Relaxed structures from a DFT study of the reaction N-H* + Ti(OiPr)4 → N-Ti(OiPr)3* + iPrOH (first ligand exchange) on AlN(10-10), with one NH2 on each top Al and one H on each top N

They can include metastable forms, forms that only their symmetry keeps from distorting, and reference structures, such as a clean host or a free molecule. Many lattices were held, and may come from another functional. Learned potentials proposed many of the starting structures, and made any amorphous part.

A slab (48 Al, 9 C, 56 H, 60 N, 3 O and 1 Ti atoms), relaxed in r2SCAN+rVV10 with the first 72 atoms held:
177
Lattice="10.556 0 0 -4.6852 8.7729 0 0 0 35" pbc="T T F"
H 1.182 0.505 6
H 3.92 1.971 6
H 6.657 3.428 6
H -1.161 4.895 6
H 1.577 6.352 6
H 4.315 7.818 6
H 2.739 0.37 6.476
H 5.476 1.83 6.475
H 8.215 3.294 6.476
H 0.396 4.754 6.476
H 3.135 6.218 6.476
H 5.872 7.679 6.476
N 1.778 0.233 6.77
N 4.515 1.695 6.77
N 7.253 3.156 6.77
N -0.566 4.62 6.77
N 2.173 6.081 6.771
N 4.91 7.544 6.77
H 8.093 1.277 7.665
H 0.274 2.738 7.665
H 3.012 4.201 7.665
H 5.75 5.662 7.665
H -2.068 7.125 7.665
H 0.67 8.586 7.665
Al 1.391 0.721 8.49
Al 4.128 2.183 8.49
Al 6.866 3.645 8.49
Al -0.952 5.107 8.49
Al 1.786 6.569 8.49
Al 4.524 8.031 8.49
N 8.298 0.921 8.608
N 0.48 2.384 8.607
N 3.218 3.846 8.607
N 5.956 5.308 8.607
N -1.863 6.77 8.607
N 0.875 8.232 8.607
N 3.023 0.95 9.423
N 5.761 2.412 9.423
N -2.057 3.875 9.423
N 0.681 5.337 9.423
N 3.418 6.799 9.423
N -4.4 8.261 9.423
Al 6.633 0.752 9.457
Al 9.371 2.214 9.457
Al 1.553 3.676 9.457
Al 4.29 5.138 9.457
Al 7.028 6.6 9.457
Al -0.79 8.062 9.457
Al 0.003 0.001 11.213
N 6.924 0.212 11.232
Al 2.741 1.463 11.213
N -0.894 1.674 11.232
Al 5.479 2.925 11.213
N 1.844 3.136 11.232
Al -2.339 4.387 11.213
N 4.581 4.598 11.232
Al 0.398 5.849 11.213
N -3.237 6.06 11.232
Al 3.136 7.311 11.213
N -0.499 7.522 11.232
Al 5.278 0.001 12.131
N 1.648 0.214 12.116
Al 8.016 1.463 12.131
N 4.386 1.676 12.116
Al 0.198 2.925 12.131
N 7.124 3.138 12.116
Al 2.936 4.387 12.131
N -0.694 4.6 12.116
Al 5.673 5.849 12.131
N 2.043 6.062 12.116
Al -2.145 7.311 12.131
N 4.781 7.524 12.116
Al 1.37 0.732 13.903
N 8.291 0.946 13.918
Al 4.11 2.198 13.902
N 0.476 2.406 13.918
Al 6.847 3.656 13.911
N 3.216 3.871 13.918
Al -0.976 5.119 13.905
N 5.952 5.328 13.922
Al 1.765 6.578 13.905
N -1.87 6.791 13.916
Al 4.501 8.043 13.901
N 0.874 8.253 13.916
Al 6.645 0.733 14.821
N 3.023 0.945 14.793
Al -1.173 2.198 14.816
N 5.751 2.406 14.81
Al 1.57 3.658 14.815
N -2.064 3.874 14.817
Al 4.308 5.116 14.827
N 0.668 5.326 14.8
Al -3.513 6.577 14.82
N 3.413 6.791 14.799
Al -0.774 8.042 14.807
N 6.148 8.25 14.793
Al 10.539 0.026 16.561
N 6.92 0.222 16.609
Al 2.731 1.491 16.563
N 9.657 1.679 16.599
Al 5.468 2.94 16.591
N 1.858 3.146 16.6
Al -2.351 4.406 16.603
N 4.589 4.595 16.62
Al 0.378 5.861 16.576
N -3.231 6.066 16.618
Al 3.117 7.339 16.57
N -0.507 7.516 16.587
N 1.652 0.208 17.383
N 4.395 1.638 17.443
N 7.127 3.116 17.438
N 2.048 6.042 17.393
N 4.788 7.509 17.413
Al 8.029 1.454 17.538
Al 0.223 2.889 17.527
Al 2.947 4.392 17.538
N -0.681 4.573 17.461
Al 5.687 5.836 17.55
Al -2.141 7.332 17.496
Al 0.602 8.714 17.545
H 1.419 0.607 18.312
H 1.84 6.426 18.329
H 4.211 1.907 18.414
H 6.938 3.508 18.375
H 4.572 7.834 18.364
H -0.742 4.843 18.455
N 0.638 2.26 19.198
N 0.888 8.112 19.24
N 8.346 0.969 19.266
N 3.13 4.129 19.326
N 5.986 5.305 19.275
N -1.887 7.087 19.319
H 1.504 2.692 19.52
H 9.298 0.942 19.614
H 1.812 8.402 19.571
H 5.122 5.036 19.741
H -2.132 6.16 19.655
H -0.032 2.393 19.945
H 3.722 3.507 19.855
H 6.473 5.933 19.902
H -2.443 7.74 19.868
H 7.753 1.271 20.028
H 2.47 4.562 19.964
O -0.253 5.307 20.555
Ti -0.002 7.181 20.675
H 3.279 7.548 20.881
H -1.151 3.53 20.98
H 4.831 1.676 21.141
H 3.076 1.95 21.225
C -0.711 4.383 21.527
H 1.234 3.456 21.746
O -1.113 8.193 21.733
C 3.978 1.775 21.822
H -2.661 5.306 21.786
O 1.465 7.223 21.756
C 2.846 7.44 21.891
H 3.318 5.332 22.011
H 7.242 0.792 22.186
C 0.45 3.886 22.375
C -1.817 4.97 22.396
H 4.141 2.641 22.472
C 3.791 0.494 22.621
C 3.502 6.249 22.574
H 4.584 6.398 22.648
H 8.839 0.201 22.696
C 3.087 8.732 22.659
H 0.881 4.72 22.937
H 1.691 0.777 22.995
H -1.448 5.825 22.971
H 0.117 3.119 23.081
H -2.19 4.215 23.095
H 4.708 0.289 23.199
C 2.606 0.592 23.568
H 3.099 6.123 23.584
H 2.715 8.636 23.684
H -2.202 8.433 24.124
H 2.739 1.41 24.281

A slab (48 Al, 9 C, 56 H, 60 N, 3 O and 1 Ti atoms), relaxed in r2SCAN+rVV10 with the first 72 atoms held:
177
Lattice="10.556 0 0 -4.6852 8.7729 0 0 0 35" pbc="T T F"
H 1.182 0.505 6
H 3.919 1.971 6
H 6.657 3.428 6
H -1.161 4.895 6
H 1.577 6.352 6
H 4.315 7.818 6
H 2.739 0.37 6.476
H 5.476 1.83 6.475
H 8.215 3.294 6.476
H 0.396 4.754 6.475
H 3.135 6.218 6.476
H 5.872 7.679 6.476
N 1.778 0.233 6.77
N 4.515 1.695 6.77
N 7.253 3.156 6.771
N -0.566 4.62 6.77
N 2.173 6.081 6.771
N 4.91 7.544 6.77
H 8.093 1.277 7.665
H 0.274 2.738 7.665
H 3.012 4.201 7.665
H 5.75 5.662 7.665
H -2.068 7.125 7.665
H 0.67 8.586 7.665
Al 1.391 0.721 8.49
Al 4.128 2.183 8.49
Al 6.866 3.645 8.49
Al -0.952 5.107 8.49
Al 1.786 6.569 8.49
Al 4.524 8.031 8.49
N 8.298 0.921 8.607
N 0.48 2.384 8.607
N 3.218 3.846 8.607
N 5.956 5.308 8.607
N -1.863 6.77 8.607
N 0.875 8.232 8.607
N 3.023 0.95 9.423
N 5.761 2.412 9.423
N -2.057 3.875 9.423
N 0.681 5.337 9.423
N 3.418 6.799 9.423
N -4.4 8.261 9.423
Al 6.633 0.752 9.457
Al 9.371 2.214 9.457
Al 1.553 3.676 9.457
Al 4.29 5.138 9.457
Al 7.028 6.6 9.457
Al -0.79 8.062 9.457
Al 0.003 0.001 11.213
N 6.924 0.212 11.232
Al 2.741 1.463 11.213
N -0.894 1.674 11.232
Al 5.479 2.925 11.213
N 1.843 3.136 11.232
Al -2.339 4.387 11.213
N 4.581 4.598 11.232
Al 0.398 5.849 11.213
N -3.237 6.06 11.232
Al 3.136 7.311 11.213
N -0.499 7.522 11.232
Al 5.278 0.001 12.131
N 1.648 0.213 12.116
Al 8.016 1.463 12.131
N 4.386 1.676 12.116
Al 0.198 2.925 12.131
N 7.124 3.138 12.116
Al 2.936 4.387 12.131
N -0.694 4.6 12.116
Al 5.673 5.849 12.131
N 2.043 6.062 12.116
Al -2.145 7.311 12.131
N 4.781 7.524 12.116
Al 1.368 0.731 13.906
N 8.296 0.944 13.916
Al 4.107 2.194 13.904
N 0.473 2.405 13.918
Al 6.846 3.658 13.904
N 3.214 3.869 13.917
Al -0.976 5.118 13.906
N 5.955 5.332 13.917
Al 1.763 6.581 13.903
N -1.867 6.793 13.921
Al 4.504 8.043 13.903
N 0.869 8.254 13.918
Al 6.65 0.735 14.809
N 3.016 0.942 14.803
Al 9.383 2.193 14.825
N 5.754 2.406 14.798
Al 1.566 3.656 14.812
N -2.066 3.868 14.806
Al 4.31 5.119 14.814
N 0.672 5.331 14.804
Al -3.512 6.58 14.826
N 3.41 6.79 14.798
Al -0.775 8.042 14.82
N 6.147 8.253 14.804
Al 10.539 0.021 16.581
N 6.927 0.213 16.591
Al 2.719 1.485 16.576
N 9.658 1.677 16.613
Al 5.473 2.951 16.572
N 1.845 3.144 16.596
Al 8.196 4.401 16.586
N 4.595 4.606 16.598
Al 0.372 5.866 16.577
N -3.228 6.065 16.615
Al 3.126 7.338 16.567
N -0.492 7.529 16.618
N 1.653 0.191 17.419
N 4.389 1.666 17.418
N 7.133 3.101 17.429
N -0.69 4.575 17.429
N 2.046 6.042 17.413
N 4.782 7.497 17.421
Al 5.3 0.013 17.5
Al 0.213 2.907 17.532
Al 2.961 4.369 17.507
Al 5.693 5.838 17.55
Al -2.132 7.302 17.549
Al 8.025 1.424 17.563
H 1.435 0.563 18.357
H 4.217 2.005 18.374
H 6.903 3.44 18.375
H -0.901 4.933 18.372
H 1.944 6.302 18.395
H 4.57 7.867 18.36
N 0.62 2.384 19.228
N 3.301 3.939 19.236
N 8.281 0.883 19.285
N 6.08 5.353 19.254
N -1.782 6.799 19.274
N 0.931 8.547 19.313
H 1.564 2.594 19.54
H 4.266 3.923 19.549
H 9.229 1.061 19.62
H 7.035 5.365 19.589
H 1.179 7.619 19.643
H -0.888 7.043 19.678
H 4.805 0.037 19.87
H -0.002 2.536 20.01
H 2.717 4.197 20.021
H 5.46 5.442 20.046
H -2.48 6.959 19.991
H -1.823 3.702 20.443
H 3.198 1.496 20.738
Ti 7.094 0.87 20.818
O 5.749 2.137 20.838
H 1.323 6.331 21.167
H 3.798 6.345 21.246
C -1.698 3.89 21.514
H 4.439 3.494 21.581
H -0.926 4.657 21.644
C 3.611 1.523 21.751
C 4.793 2.481 21.822
O 1.956 8.175 21.829
H -0.336 2.262 21.892
H 7.908 4.28 21.893
H 3.934 0.515 22.037
O 8.304 1.589 21.981
C 1.841 6.802 22.036
C -1.326 2.605 22.247
C 3.221 6.174 22.16
H 3.148 5.096 22.336
H 2.81 1.829 22.433
H 3.758 6.63 22.997
C 5.397 2.517 23.217
H 0.002 7.011 23.156
H 6.233 3.218 23.254
C 0.988 6.551 23.27
H 0.855 5.48 23.443
H 5.768 1.528 23.503
C -1.222 2.816 23.75
H 4.645 2.835 23.947
H -0.448 3.551 23.989
H 1.473 6.99 24.147
H -0.975 1.875 24.246
H 8.382 3.175 24.151
